Computed values

With RPBE, we obtain for In_2 cluster on the clean TiN(100) surface (most favorable adsorption geometry found, cluster unreacted with the surface) (remark: the same calculation in r2SCAN+rVV10 missed its lab check) a binding energy per atom against isolated adatoms (positive if bound) of 0.36 eV, an energy to detach one atom as an isolated adatom of 0.71 eV and a binding energy per atom against free atoms (positive if bound) of 1.48 eV. With r2SCAN+rVV10, we obtain for H2O2 on amorphous HfO2 with 6.7 OH/nm² (adsorbed without dissociation, 0.84/nm²) (remark: one small patch, and a learned potential made the glass) a net Bader charge on the adsorbate of -0.06 e and a vacuum level shift on adsorption of 0.10 eV. With HSE06, we obtain for interstitial O in amorphous In-Ga-Zn oxide (In:Ga:Zn = 1:1:2) (Fermi level at the conduction band minimum, against ½O2) (remark: a learned potential made the glass; not checked against measurements, and a related check on crystals missed) a standard deviation over sites of the formation energy (charge 0) of 0.20 eV and a standard deviation over sites of the formation energy (charge -2) of 0.43 eV. Calculations on the etch step F2(g) → 2 F (near the surface, with no covalent bond to it), with none of the surface's bonds parted, where F isn't free, but shares its unpaired electron with O, 2.0 Å away (the first reaction of F2 near the Si-O back bond of (*O)SiF3; once the site has reacted with 2 HF) on crystalline SiO2 in the α-cristobalite form, (101) face, with 4.9 F atoms/nm² (surface area of 1.63 nm² per cell) with rev-vdW-DF2//r2SCAN+rVV10 (remark: r2SCAN+rVV10 missed its lab check on barriers; a spin crossing wasn't calculated; another bond may react more easily; its electronic state is in doubt) yield an activation barrier (from the adsorbed state) of 1.10 eV, a transition-state energy (relative to the separated reactants) of 1.00 eV, a reverse barrier of 0.13 eV and an overall barrier (largest rise from any state to a later one) of 1.10 eV. Calculations on the reaction GaCH3(g) + H* → GaH(CH3)* (insertion in a surface bond) at a surface Si atom on H-covered Si(110) (1.25 nm² cell) with r2SCAN+rVV10 yield a Ga-Si distance at the transition state (a bond that the reaction forms) of 2.36 Å, a Ga-H distance at the transition state (a bond that the reaction forms) of 1.83 Å and a Si-H distance at the transition state (a bond that the reaction breaks) of 1.84 Å. With r2SCAN molecular dynamics, we obtain for one impact of a neutral 35 eV Ar atom on bare Ru(0001) slab (incident perpendicular to a 0 K slab, targeted 0.1 Å from the middle of the widest opening between the top atoms, undeflected path passing 1.46 Å from one top Ru atom and 1.58 Å from another, depths positive below and negative above the uppermost host atom) (remark: one trajectory, not a mean) a gain in potential energy (at 1 fs) of -0.03 eV, a gain in potential energy (at 6 fs) of 0.01 eV, a gain in potential energy (at 11 fs) of 0.35 eV, a gain in potential energy (at 16.1 fs) of 1.77 eV, a gain in potential energy (at 21.3 fs) of 6.63 eV and a gain in potential energy (at 27.5 fs) of 18.43 eV. Calculations on the F_O defect in rutile TiO2 (charge 0, spin 1/2, about Cs symmetry, nucleus: O with 3 Ti at 1.90 to 2.04 Å, 2.04 Å from the atom with the most spin) with PBEsol on HSE06 geometries (remark: the sign means little, as η is near 1) yield a quadrupole coupling eQVzz/h of ¹⁷O of 1.12 MHz. With CCSD(T)//ωB97X-D3(BJ), we obtain for the dissociative attachment process e + TiBr2 → Br⁻ + TiBr in the gas phase (remark: not checked against measurements) a thermochemical threshold energy at 0 K of 1.24 eV. With ωB97M-V//ωB97X-D3(BJ), we obtain for the gas-phase dissociative ionization e⁻ + GaMe2Br → GaMe2 + Br⁺ + 2 e⁻ (remark: not checked against measurements) a thermochemical threshold energy at 0 K of 15.76 eV. With binary-encounter-Bethe (BEB) theory on Hartree-Fock orbitals with an ωB97M-V threshold, we obtain for gaseous IrCl(CO)3 (name: tricarbonylchloroiridium) (remark: not checked against measurements; Hartree-Fock's electronic state may differ from DFT's) a total electron-impact ionization cross section at 10 eV of 0.134 Å², a total electron-impact ionization cross section at 12 eV of 0.683 Å², a total electron-impact ionization cross section at 15 eV of 2.24 Å², a total electron-impact ionization cross section at 20 eV of 4.90 Å², a total electron-impact ionization cross section at 30 eV of 9.79 Å² and a total electron-impact ionization cross section at 50 eV of 14.3 Å². Calculations on the reaction Mo((CH3)3CN)Cl* → Mo((CH3)3CN)* + Cl* on Mo(110) with RPBE//rev-vdW-DF2 yield an activation barrier from the adsorbed reactant of 0.41 eV. Calculations on a substitutional chlorine impurity (Cl_O) in low-density (5.24 g cm⁻³) amorphous InGaZnO4 (site: O, original coordination: 2 Ga (1.81, 1.86 Å) + 1 Zn (2.00 Å), Fermi level: CBM, reference states: ½Cl2 and ½O2) with r²SCAN (remark: a learned potential made the glass; not checked against measurements; one site in one model) yield a formation energy (charge +1) of 1.27 eV.